{"formula": "MgAl3SiP5", "sg": "#20", "case": "(0 1 1) surface", "xc": "r2SCAN+rVV10", "specific surface energy [J/m2]": 1.10}
{"formula": "Ti4SiC3", "sg": "R-3m", "case": "(01-18) surface", "xc": "DFT-r2SCAN", "specific surface energy [J/m2]": 1.73}
{"formula": "V2Mo3", "sg": "R-3m", "case": "(10-17) surface", "xc": "DFT-r2SCAN", "specific surface energy [J/m2]": 3.36}
{"formula": "Fe2CoNi", "sg": "#47", "case": "(1 1 0) surface", "xc": "DFT-r2SCAN", "specific surface energy [J/m2]": 2.09}
{"formula": "V2Ir2Ge9", "sg": "#44", "case": "(0 1 0) surface", "xc": "DFT-r2SCAN", "specific surface energy [J/m2]": 1.41}
{"formula": "Cs2MgHfO4", "sg": "#82", "case": "(1 0 0) surface", "xc": "DFT-r2SCAN", "specific surface energy [J/m2]": 0.57}
{"formula": "SrCu2Sn2Te4", "sg": "Cm", "case": "(001) surface", "xc": "r2SCAN+rVV10", "remark": "perhaps lowered by a distortion", "specific surface energy [J/m2]": 0.40}
{"formula": "Tl2BiSc5Te10", "sg": "#12", "case": "(2 0 -1) surface", "xc": "DFT-r2SCAN", "specific surface energy [J/m2]": 0.23}
{"formula": "Zn2GaO2N", "sg": "#156", "case": "(11-20) surface", "xc": "DFT-r2SCAN", "specific surface energy [J/m2]": 1.46}
{"formula": "Sc2BiTe", "sg": "#187", "case": "(20-21) surface", "xc": "r2SCAN+rVV10", "specific surface energy [J/m2]": 1.01}
{"formula": "ordered CuSe0.75S0.25", "sg": "#194", "case": "(0001) surface", "xc": "r2SCAN+rVV10", "specific surface energy [J/m2]": 0.59}
{"formula": "Tm3Mg11", "sg": "#71", "case": "(1 3 0) surface", "xc": "DFT-r2SCAN", "specific surface energy [J/m2]": 0.88}
{"formula": "ordered SnAs0.25P0.75", "sg": "#147", "case": "(0001) surface", "xc": "r2SCAN+rVV10", "specific surface energy [J/m2]": 0.21}
{"formula": "Zr2CN", "sg": "#227", "case": "(1 0 0) surface", "xc": "DFT-r2SCAN", "specific surface energy [J/m2]": 1.62}
{"formula": "Os3IrB4", "sg": "#187", "case": "(11-20) surface", "xc": "DFT-r2SCAN", "specific surface energy [J/m2]": 3.03}
{"formula": "CsK8Br", "sg": "#156", "case": "(10-14) surface", "xc": "r2SCAN+rVV10", "specific surface energy [J/m2]": 0.16}
{"formula": "CsGeSe2", "sg": "#12", "case": "(3 1 0) surface", "xc": "r2SCAN+rVV10", "specific surface energy [J/m2]": 0.31}
{"formula": "Ac2O3", "sg": "#164", "case": "(01-11) surface", "xc": "DFT-r2SCAN", "specific surface energy [J/m2]": 0.71}
{"formula": "Ti4Ag9C3", "sg": "#10", "case": "(0 0 1) surface", "xc": "DFT-PBEsol", "specific surface energy [J/m2]": 0.96}
{"formula": "Pb3Hf2S7", "sg": "#62", "case": "(0 1 0) surface", "xc": "r2SCAN+rVV10", "specific surface energy [J/m2]": 0.24}
{"formula": "Li2CaO", "sg": "#156", "case": "(0001) surface", "xc": "DFT-r2SCAN", "specific surface energy [J/m2]": 0.23}
{"formula": "Ba2HfTe2Se2", "sg": "#55", "case": "(2 0 1) surface", "xc": "r2SCAN+rVV10", "specific surface energy [J/m2]": 0.45}
{"formula": "ScTiRu2", "sg": "#225", "case": "(2 1 1) surface", "xc": "DFT-PBEsol", "specific surface energy [J/m2]": 2.62}
{"formula": "Cs4GeTe4", "sg": "P-43n", "case": "(100) surface", "xc": "r2SCAN+rVV10", "specific surface energy [J/m2]": 0.22}